Relaxed structures from a DFT study of Si2Cl6 adsorbed on Si-terminated IrSi(011) (axes b < a < c) precovered with 7.6 Cl per nm²

They can include metastable forms and reference structures, such as a clean host or a free molecule. Learned potentials proposed many of the starting structures, and made any amorphous part.

A slab (Cl18Ir48Si50), relaxed in rev-vdW-DF2 with the first 48 atoms held:
116
Lattice="13.176 0 0 -5.5698 11.9409 0 0 0 27.5" pbc="T T F"
Si 6.923 2.416 6
Si -0.296 2.818 6
Si 2.237 5.401 6
Si 8.194 5.803 6
Si -2.449 8.386 6
Si 3.507 8.788 6
Si 6.04 11.371 6
Si -1.179 11.774 6
Ir 0.398 0.6 6.788
Ir 4.62 2.107 6.788
Ir 8.888 3.585 6.788
Ir -0.066 5.092 6.788
Ir 4.201 6.571 6.788
Ir 8.423 8.078 6.788
Ir -0.485 9.556 6.788
Ir 3.737 11.063 6.788
Ir 6.696 0.194 7.05
Ir 10.963 1.672 7.05
Ir 2.009 3.179 7.05
Ir 6.277 4.657 7.05
Ir -2.677 6.164 7.05
Ir 1.59 7.643 7.05
Ir 5.812 9.15 7.05
Ir -3.096 10.628 7.05
Si 2.703 0.961 7.837
Si 8.66 1.364 7.837
Si 11.193 3.947 7.837
Si 3.973 4.349 7.837
Si 6.506 6.932 7.837
Si -0.713 7.334 7.837
Si 1.82 9.917 7.837
Si 7.777 10.319 7.837
Si 12.434 0.724 8.916
Si 5.215 1.126 8.916
Si 7.747 3.709 8.916
Si 0.528 4.111 8.916
Si 3.061 6.694 8.916
Si 9.018 7.096 8.916
Si -1.625 9.68 8.916
Si 4.331 10.082 8.916
Ir 10.131 0.415 9.704
Ir 1.222 1.894 9.704
Ir 5.444 3.401 9.704
Ir 9.712 4.879 9.704
Ir 0.758 6.386 9.704
Ir 5.025 7.864 9.704
Ir -3.929 9.371 9.704
Ir 0.339 10.849 9.704
Ir -1.377 2.97 9.88
Ir 2.833 4.487 9.879
Ir 2.427 8.941 9.879
Ir 6.635 10.457 9.879
Ir 7.524 1.517 9.977
Ir 7.126 5.969 9.985
Ir -1.848 7.488 9.983
Ir -2.247 11.939 9.983
Si 3.524 2.281 10.734
Si 9.506 2.664 10.737
Si -1.186 5.264 10.741
Si 4.831 5.629 10.742
Si 7.326 8.252 10.734
Si 0.135 8.635 10.735
Si 2.62 11.234 10.738
Si -4.543 11.6 10.739
Si 6.095 2.527 11.85
Si 0.123 2.103 11.896
Si 8.645 5.096 11.851
Si 1.413 5.479 11.896
Si 3.927 8.072 11.897
Si -3.28 8.495 11.851
Si -0.73 11.066 11.85
Si 5.215 11.45 11.897
Ir 10.977 1.83 12.455
Ir 2.147 3.258 12.453
Ir 1.605 7.801 12.453
Ir 5.95 9.229 12.453
Ir 6.802 0.305 12.634
Ir 6.333 4.797 12.648
Ir -2.571 6.275 12.645
Ir -3.041 10.769 12.644
Ir -0.512 4.308 12.723
Ir 3.68 5.834 12.725
Ir 3.29 10.278 12.722
Ir 7.482 11.805 12.722
Ir 4.167 1.385 12.858
Ir 8.43 2.872 12.865
Ir 7.968 7.354 12.856
Ir -0.947 8.84 12.86
Si 9.138 0.611 13.614
Si 1.818 1.078 13.612
Si -0.232 6.581 13.613
Si 5.622 7.048 13.615
Si 4.237 3.668 13.664
Si 10.469 3.899 13.666
Si 8.041 9.64 13.659
Si 1.094 9.868 13.661
Cl 5.564 0.641 14.73
Cl 7.163 3.808 14.746
Cl 9.35 6.608 14.739
Cl -2.207 9.788 14.741
Cl 1.511 1.289 15.645
Cl 0.097 6.4 15.645
Cl 9.438 0.435 15.651
Cl 4.031 3.836 15.714
Cl 10.721 3.793 15.715
Cl 5.337 7.255 15.651
Cl 1.329 9.761 15.711
Cl 7.842 9.817 15.708
Cl -2.519 7.942 17.795
Cl 4.241 0.101 17.852
Cl 0.754 9.867 19.327
Cl -4.581 10.106 19.31
Si -2.765 9.165 19.419
Si -1.075 10.782 19.446
Cl -2.672 8.046 21.131
Cl -1.19 11.857 21.186

A slab (Cl18Ir48Si50), relaxed in rev-vdW-DF2 with the first 48 atoms held:
116
Lattice="13.176 0 0 -5.5698 11.9409 0 0 0 27.5" pbc="T T F"
Si 6.923 2.416 6
Si -0.296 2.818 6
Si 2.237 5.401 6
Si 8.194 5.803 6
Si -2.449 8.386 6
Si 3.507 8.788 6
Si 6.04 11.371 6
Si -1.179 11.774 6
Ir 0.398 0.6 6.788
Ir 4.62 2.107 6.788
Ir 8.888 3.585 6.788
Ir -0.066 5.092 6.788
Ir 4.201 6.571 6.788
Ir 8.423 8.078 6.788
Ir -0.485 9.556 6.788
Ir 3.737 11.063 6.788
Ir 6.696 0.194 7.05
Ir 10.963 1.672 7.05
Ir 2.009 3.179 7.05
Ir 6.277 4.657 7.05
Ir -2.677 6.164 7.05
Ir 1.59 7.643 7.05
Ir 5.812 9.15 7.05
Ir -3.096 10.628 7.05
Si 2.703 0.961 7.837
Si 8.66 1.364 7.837
Si 11.193 3.947 7.837
Si 3.973 4.349 7.837
Si 6.506 6.932 7.837
Si -0.713 7.334 7.837
Si 1.82 9.917 7.837
Si 7.777 10.319 7.837
Si 12.434 0.724 8.916
Si 5.215 1.126 8.916
Si 7.747 3.709 8.916
Si 0.528 4.111 8.916
Si 3.061 6.694 8.916
Si 9.018 7.096 8.916
Si -1.625 9.68 8.916
Si 4.331 10.082 8.916
Ir 10.131 0.415 9.704
Ir 1.222 1.894 9.704
Ir 5.444 3.401 9.704
Ir 9.712 4.879 9.704
Ir 0.758 6.386 9.704
Ir 5.025 7.864 9.704
Ir -3.929 9.371 9.704
Ir 0.339 10.849 9.704
Ir -1.376 2.971 9.88
Ir 2.832 4.487 9.878
Ir 2.428 8.942 9.88
Ir 6.635 10.456 9.879
Ir 7.525 1.518 9.982
Ir 7.125 5.968 9.982
Ir -1.848 7.489 9.984
Ir -2.248 11.938 9.98
Si 3.527 2.278 10.736
Si 9.506 2.666 10.738
Si -1.186 5.265 10.741
Si 4.83 5.629 10.743
Si 7.327 8.25 10.737
Si 0.137 8.636 10.735
Si 2.617 11.236 10.743
Si -4.542 11.599 10.738
Si 0.124 2.107 11.893
Si 6.095 2.529 11.852
Si 8.646 5.099 11.852
Si 1.414 5.484 11.896
Si 3.928 8.076 11.897
Si -3.28 8.498 11.851
Si -0.727 11.071 11.852
Si 5.215 11.451 11.896
Ir 2.15 3.265 12.448
Ir 10.978 1.833 12.454
Ir 1.606 7.804 12.455
Ir 5.951 9.232 12.455
Ir 6.8 0.308 12.649
Ir 6.334 4.801 12.647
Ir -2.572 6.276 12.647
Ir -3.039 10.773 12.646
Ir -0.51 4.311 12.723
Ir 3.682 5.838 12.727
Ir 3.291 10.282 12.726
Ir 7.483 11.806 12.718
Ir 4.167 1.393 12.867
Ir 8.43 2.873 12.867
Ir 7.971 7.36 12.863
Ir -0.946 8.84 12.859
Si 9.142 0.613 13.618
Si 1.816 1.084 13.601
Si -0.232 6.583 13.615
Si 5.624 7.052 13.617
Si 4.238 3.675 13.666
Si 10.471 3.9 13.666
Si 8.043 9.644 13.66
Si 1.093 9.872 13.665
Cl 5.55 0.642 14.746
Cl 7.163 3.809 14.746
Cl 9.355 6.608 14.745
Cl -2.209 9.769 14.737
Cl 1.462 1.357 15.616
Cl 9.462 0.431 15.652
Cl 4.027 3.846 15.715
Cl 10.728 3.783 15.714
Cl 0.079 6.409 15.65
Cl 5.337 7.262 15.652
Cl 1.333 9.764 15.716
Cl 7.844 9.828 15.708
Cl -1.811 11.425 17.797
Cl 12.52 0.355 18.32
Cl 2.711 2.404 19.061
Si 2.818 0.382 19.38
Cl 8.303 9.433 19.398
Si -4.92 11.464 19.661
Cl 3.892 0.011 21.084
Cl 7.623 11.897 21.56

A slab (Cl18Ir48Si50), relaxed in rev-vdW-DF2 with the first 48 atoms held:
116
Lattice="13.176 0 0 -5.5698 11.9409 0 0 0 27.5" pbc="T T F"
Si 6.923 2.416 6
Si -0.296 2.818 6
Si 2.237 5.401 6
Si 8.194 5.803 6
Si -2.449 8.386 6
Si 3.507 8.788 6
Si 6.04 11.371 6
Si -1.179 11.774 6
Ir 0.398 0.6 6.788
Ir 4.62 2.107 6.788
Ir 8.888 3.585 6.788
Ir -0.066 5.092 6.788
Ir 4.201 6.571 6.788
Ir 8.423 8.078 6.788
Ir -0.485 9.556 6.788
Ir 3.737 11.063 6.788
Ir 6.696 0.194 7.05
Ir 10.963 1.672 7.05
Ir 2.009 3.179 7.05
Ir 6.277 4.657 7.05
Ir -2.677 6.164 7.05
Ir 1.59 7.643 7.05
Ir 5.812 9.15 7.05
Ir -3.096 10.628 7.05
Si 2.703 0.961 7.837
Si 8.66 1.364 7.837
Si 11.193 3.947 7.837
Si 3.973 4.349 7.837
Si 6.506 6.932 7.837
Si -0.713 7.334 7.837
Si 1.82 9.917 7.837
Si 7.777 10.319 7.837
Si 12.434 0.724 8.916
Si 5.215 1.126 8.916
Si 7.747 3.709 8.916
Si 0.528 4.111 8.916
Si 3.061 6.694 8.916
Si 9.018 7.096 8.916
Si -1.625 9.68 8.916
Si 4.331 10.082 8.916
Ir 10.131 0.415 9.704
Ir 1.222 1.894 9.704
Ir 5.444 3.401 9.704
Ir 9.712 4.879 9.704
Ir 0.758 6.386 9.704
Ir 5.025 7.864 9.704
Ir -3.929 9.371 9.704
Ir 0.339 10.849 9.704
Ir -1.376 2.971 9.88
Ir 2.832 4.487 9.878
Ir 2.428 8.942 9.88
Ir 6.635 10.456 9.879
Ir 7.525 1.518 9.983
Ir 7.125 5.968 9.982
Ir -1.848 7.489 9.985
Ir -2.248 11.938 9.98
Si 3.527 2.278 10.735
Si 9.507 2.666 10.737
Si -1.186 5.265 10.741
Si 4.83 5.629 10.743
Si 7.327 8.25 10.737
Si 0.137 8.636 10.734
Si 2.617 11.236 10.742
Si -4.542 11.599 10.738
Si 0.122 2.105 11.894
Si 6.093 2.528 11.852
Si 8.645 5.098 11.852
Si 1.412 5.482 11.896
Si 3.927 8.075 11.897
Si -3.281 8.496 11.851
Si -0.728 11.069 11.851
Si 5.213 11.45 11.897
Ir 2.148 3.263 12.447
Ir 10.976 1.831 12.454
Ir 1.604 7.802 12.454
Ir 5.949 9.23 12.455
Ir 6.798 0.306 12.647
Ir 6.333 4.801 12.647
Ir -2.573 6.275 12.647
Ir -3.04 10.772 12.643
Ir -0.512 4.31 12.723
Ir 3.68 5.837 12.726
Ir 3.289 10.28 12.725
Ir 7.482 11.805 12.718
Ir 4.166 1.392 12.865
Ir 8.427 2.871 12.864
Ir 7.97 7.359 12.863
Ir -0.948 8.838 12.857
Si 9.137 0.612 13.615
Si 1.817 1.081 13.6
Si -0.233 6.582 13.615
Si 5.622 7.051 13.617
Si 4.236 3.673 13.666
Si 10.469 3.898 13.665
Si 8.041 9.643 13.66
Si 1.091 9.869 13.664
Cl 5.545 0.638 14.746
Cl 7.162 3.808 14.745
Cl 9.354 6.607 14.745
Cl -2.209 9.77 14.736
Cl 1.485 1.347 15.618
Cl 0.076 6.407 15.65
Cl 9.439 0.433 15.651
Cl 4.026 3.848 15.715
Cl 10.725 3.78 15.714
Cl 5.335 7.263 15.652
Cl 1.329 9.76 15.715
Cl 7.84 9.825 15.708
Cl -2.282 11.102 17.975
Cl 12.184 0.551 18.079
Cl 2.519 2.209 19.122
Cl 7.471 9.538 19.394
Si 2.34 0.197 19.467
Si 7.67 11.57 19.572
Cl -2.359 11.667 21.26
Cl 12.5 0.235 21.383

A slab (Cl18Ir48Si50), relaxed in rev-vdW-DF2 with the first 48 atoms held:
116
Lattice="13.176 0 0 -5.5698 11.9409 0 0 0 27.5" pbc="T T F"
Si 6.923 2.416 6
Si -0.296 2.818 6
Si 2.237 5.401 6
Si 8.194 5.803 6
Si -2.449 8.386 6
Si 3.507 8.788 6
Si 6.04 11.371 6
Si -1.179 11.774 6
Ir 0.398 0.6 6.788
Ir 4.62 2.107 6.788
Ir 8.888 3.585 6.788
Ir -0.066 5.092 6.788
Ir 4.201 6.571 6.788
Ir 8.423 8.078 6.788
Ir -0.485 9.556 6.788
Ir 3.737 11.063 6.788
Ir 6.696 0.194 7.05
Ir 10.963 1.672 7.05
Ir 2.009 3.179 7.05
Ir 6.277 4.657 7.05
Ir -2.677 6.164 7.05
Ir 1.59 7.643 7.05
Ir 5.812 9.15 7.05
Ir -3.096 10.628 7.05
Si 2.703 0.961 7.837
Si 8.66 1.364 7.837
Si 11.193 3.947 7.837
Si 3.973 4.349 7.837
Si 6.506 6.932 7.837
Si -0.713 7.334 7.837
Si 1.82 9.917 7.837
Si 7.777 10.319 7.837
Si 12.434 0.724 8.916
Si 5.215 1.126 8.916
Si 7.747 3.709 8.916
Si 0.528 4.111 8.916
Si 3.061 6.694 8.916
Si 9.018 7.096 8.916
Si -1.625 9.68 8.916
Si 4.331 10.082 8.916
Ir 10.131 0.415 9.704
Ir 1.222 1.894 9.704
Ir 5.444 3.401 9.704
Ir 9.712 4.879 9.704
Ir 0.758 6.386 9.704
Ir 5.025 7.864 9.704
Ir -3.929 9.371 9.704
Ir 0.339 10.849 9.704
Ir -1.377 2.97 9.88
Ir 2.833 4.487 9.879
Ir 2.427 8.941 9.879
Ir 6.635 10.457 9.879
Ir 7.524 1.517 9.978
Ir 7.126 5.968 9.984
Ir -1.848 7.488 9.982
Ir -2.248 11.938 9.982
Si 3.525 2.28 10.736
Si 9.506 2.665 10.738
Si -1.186 5.265 10.741
Si 4.831 5.629 10.742
Si 7.327 8.252 10.735
Si 0.134 8.636 10.736
Si 2.619 11.235 10.739
Si -4.543 11.6 10.74
Si 0.124 2.104 11.896
Si 6.095 2.529 11.85
Si 8.646 5.098 11.851
Si 1.414 5.48 11.896
Si 3.928 8.074 11.897
Si -3.279 8.497 11.852
Si -0.729 11.068 11.851
Si 5.216 11.451 11.897
Ir 10.977 1.831 12.455
Ir 2.148 3.26 12.453
Ir 1.606 7.802 12.453
Ir 5.95 9.23 12.454
Ir 6.802 0.307 12.636
Ir 6.334 4.8 12.648
Ir -2.571 6.277 12.646
Ir -3.04 10.771 12.645
Ir -0.512 4.309 12.723
Ir 3.681 5.836 12.726
Ir 3.291 10.28 12.723
Ir 7.483 11.806 12.722
Ir 4.167 1.388 12.862
Ir 8.431 2.874 12.866
Ir 7.969 7.357 12.859
Ir -0.945 8.841 12.862
Si 9.139 0.612 13.615
Si 1.818 1.08 13.612
Si -0.23 6.582 13.612
Si 5.623 7.049 13.616
Si 4.237 3.671 13.665
Si 10.47 3.9 13.666
Si 8.042 9.642 13.662
Si 1.095 9.87 13.662
Cl 5.564 0.642 14.733
Cl 7.163 3.809 14.746
Cl 9.35 6.607 14.739
Cl -2.207 9.786 14.741
Cl 1.501 1.299 15.642
Cl 0.108 6.396 15.643
Cl 9.44 0.437 15.651
Cl 4.03 3.84 15.716
Cl 10.723 3.795 15.716
Cl 5.338 7.257 15.652
Cl 1.33 9.762 15.713
Cl 7.845 9.819 15.711
Cl 4.151 0.046 17.829
Cl -2.475 7.878 17.79
Cl 0.737 9.914 19.343
Si -2.75 9.076 19.428
Cl -4.609 9.934 19.352
Si -1.126 10.76 19.442
Cl -2.581 7.951 21.13
Cl -1.292 11.852 21.166

A slab (Cl18Ir48Si50), relaxed in rev-vdW-DF2 with the first 48 atoms held:
116
Lattice="13.176 0 0 -5.5698 11.9409 0 0 0 27.5" pbc="T T F"
Si 6.923 2.416 6
Si -0.296 2.818 6
Si 2.237 5.401 6
Si 8.194 5.803 6
Si -2.449 8.386 6
Si 3.507 8.788 6
Si 6.04 11.371 6
Si -1.179 11.774 6
Ir 0.398 0.6 6.788
Ir 4.62 2.107 6.788
Ir 8.888 3.585 6.788
Ir -0.066 5.092 6.788
Ir 4.201 6.571 6.788
Ir 8.423 8.078 6.788
Ir -0.485 9.556 6.788
Ir 3.737 11.063 6.788
Ir 6.696 0.194 7.05
Ir 10.963 1.672 7.05
Ir 2.009 3.179 7.05
Ir 6.277 4.657 7.05
Ir -2.677 6.164 7.05
Ir 1.59 7.643 7.05
Ir 5.812 9.15 7.05
Ir -3.096 10.628 7.05
Si 2.703 0.961 7.837
Si 8.66 1.364 7.837
Si 11.193 3.947 7.837
Si 3.973 4.349 7.837
Si 6.506 6.932 7.837
Si -0.713 7.334 7.837
Si 1.82 9.917 7.837
Si 7.777 10.319 7.837
Si 12.434 0.724 8.916
Si 5.215 1.126 8.916
Si 7.747 3.709 8.916
Si 0.528 4.111 8.916
Si 3.061 6.694 8.916
Si 9.018 7.096 8.916
Si -1.625 9.68 8.916
Si 4.331 10.082 8.916
Ir 10.131 0.415 9.704
Ir 1.222 1.894 9.704
Ir 5.444 3.401 9.704
Ir 9.712 4.879 9.704
Ir 0.758 6.386 9.704
Ir 5.025 7.864 9.704
Ir -3.929 9.371 9.704
Ir 0.339 10.849 9.704
Ir -1.376 2.971 9.879
Ir 2.832 4.487 9.879
Ir 2.427 8.941 9.879
Ir 6.635 10.458 9.879
Ir 7.524 1.517 9.981
Ir 7.127 5.969 9.985
Ir -1.849 7.487 9.981
Ir -2.247 11.939 9.983
Si 3.524 2.281 10.735
Si 9.507 2.665 10.736
Si -1.185 5.264 10.742
Si 4.83 5.629 10.741
Si 7.326 8.253 10.733
Si 0.134 8.635 10.737
Si 2.618 11.235 10.741
Si -4.542 11.601 10.739
Si -3.277 8.495 11.85
Si 0.124 2.105 11.896
Si 6.094 2.526 11.85
Si 8.648 5.096 11.851
Si 1.413 5.48 11.897
Si 3.927 8.073 11.897
Si -0.727 11.067 11.851
Si 5.216 11.451 11.898
Ir 10.978 1.832 12.454
Ir 2.147 3.259 12.454
Ir 1.605 7.801 12.455
Ir 5.95 9.229 12.453
Ir 6.802 0.306 12.643
Ir 6.332 4.797 12.643
Ir -2.57 6.276 12.647
Ir -3.04 10.768 12.643
Ir -0.511 4.31 12.726
Ir 3.68 5.835 12.724
Ir 3.292 10.28 12.724
Ir 7.484 11.807 12.721
Ir 4.167 1.385 12.86
Ir 8.429 2.873 12.861
Ir 7.97 7.351 12.852
Ir -0.943 8.843 12.864
Si 9.137 0.614 13.612
Si 1.819 1.078 13.613
Si -0.233 6.583 13.616
Si 5.625 7.045 13.612
Si 8.045 9.638 13.648
Si 4.238 3.67 13.662
Si 10.469 3.899 13.666
Si 1.096 9.87 13.665
Cl 5.553 0.64 14.741
Cl 7.163 3.811 14.742
Cl 9.352 6.613 14.744
Cl -2.209 9.782 14.743
Cl 9.44 0.45 15.646
Cl 1.532 1.282 15.65
Cl 10.719 3.786 15.715
Cl 4.029 3.85 15.711
Cl 0.082 6.407 15.651
Cl 5.361 7.242 15.651
Cl 1.343 9.762 15.714
Cl 7.836 9.823 15.692
Cl 4.211 9.682 18.113
Cl 12.16 0.097 18.248
Cl 7.903 7.97 18.737
Si 5.552 10.64 19.329
Si 7.024 9.059 20.233
Cl 4.551 11.574 20.851
Cl 8.467 10.023 21.319
Cl 5.967 7.799 21.454
